DFT results

Compound  Space group  Method  Result
Ru2IrGa4  I4/mmm, #139  r²SCAN  magnitude of the Ga quadrupole coupling constant 41.8 MHz; maximum gallium nuclear quadrupole resonance (NQR) frequency 20.9 MHz
KPaVO5  C2/c, #15  r²SCAN  magnitude of the V quadrupole coupling constant 6.98 MHz; maximum vanadium nuclear quadrupole resonance (NQR) frequency 1.42 MHz
Cs2K3NaBr6  C2/m, #12  r2SCAN+rVV10  magnitude of the Na quadrupole coupling constant 1.00 MHz; maximum sodium nuclear quadrupole resonance (NQR) frequency 0.518 MHz
NiAsTe  Pmn2_1, #31  r²SCAN  magnitude of the Ni quadrupole coupling constant 8.69 MHz; maximum nickel nuclear quadrupole resonance (NQR) frequency 4.35 MHz; tellurium electric field gradient (V_zz) -18.4 ×10²¹ V/m²; quadrupole asymmetry parameter for tellurium 0.73
MgPdTe  Pnma, #62  r²SCAN  magnitude of the Pd quadrupole coupling constant 63.4 MHz; maximum palladium nuclear quadrupole resonance (NQR) frequency 17.8 MHz; tellurium electric field gradient (V_zz) 24.1 ×10²¹ V/m²; quadrupole asymmetry parameter for tellurium 0.79
NiPd4AlAs  P4/mmm, #123  r²SCAN  magnitude of the Al quadrupole coupling constant 2.48 MHz; maximum aluminum nuclear quadrupole resonance (NQR) frequency 0.743 MHz; arsenic electric field gradient (V_zz) 0.15 ×10²¹ V/m²; quadrupole asymmetry parameter for arsenic 0.00; magnitude of the As quadrupole coupling constant 1.14 MHz; maximum arsenic nuclear quadrupole resonance (NQR) frequency 0.571 MHz
YFe2BC  Cmcm, #63  r²SCAN  magnitude of the B quadrupole coupling constant 0.793 MHz; maximum boron nuclear quadrupole resonance (NQR) frequency 0.398 MHz; carbon electric field gradient (V_zz) -1.29 ×10²¹ V/m²; quadrupole asymmetry parameter for carbon 0.65
Cr2Mn5N2  C2/m, #12  r²SCAN  magnitude of the N quadrupole coupling constant 0.798 MHz; maximum nitrogen nuclear quadrupole resonance (NQR) frequency 0.640 MHz